When a film with its surfaces parallel to the (110) planes of RuPdGa₂ (ca. 9 Å thick, outermost gallium exchanged for tin) is calculated with GGA-PBEsol, the computed band gap is 0.00 eV.

We ran HSEsol on the (110) NaCaCoH₆ surface (F4̄3m) (7.3 Å thick layer) and found that its computed band gap is 4.25 eV.

When a (010)-oriented surface of strontium titanium oxide (SrTiO₃) (P2₁/m) (5.8 Å thick layer) is calculated with HSE12s, the computed band gap is 5.08 eV. Measurements on bulk SrTiO3 (perovskite) find a band gap of 3.2 eV (indirect, approximate).

We ran GGA-PBEsol on VTa₂NbC₄ (R3̄m) and found that its computed band gap is 0.00 eV.

We ran HISS on the (001) surface of OsGa2 (Fddd) (8.7 Å film) and found that its computed band gap is 0.00 eV.

We ran r²SCAN on the (110) Sn₂HgS₃ surface (I4/mmm) (11.5 Å thick layer) and found that its computed band gap is 0.63 eV.

We ran HSE on the (001) BaMgO₂ surface (Pnma) (6.0 Å thick layer) and found that its computed band gap is 3.96 eV.

When a film with its surfaces parallel to the (112̄0) planes of ordered W₀.₅Mo₀.₅Ge (ca. 10 Å thick, outermost germanium exchanged for arsenic) is calculated with r²SCAN, the computed band gap is 0.00 eV.

When the (010) Sc₂CuGe₂ surface (C2/m) (4.0 Å thick layer) is calculated with r²SCAN, the computed band gap is 0.00 eV.

We ran DFT-LDA on the (0001) surface of Pt2In3 (P-3m1) (11.1 Å film) and found that its computed band gap is 0.00 eV.

We ran rMS-RPBEl on the (11-20) surface of Hg3S2Se (P3m1) (4.2 Å film) and found that its computed band gap is 1.34 eV.

We ran HISS on the (0001) IrPd₃As₈ surface (R3̄) (3.5 Å thick layer) and found that its computed band gap is 0.00 eV.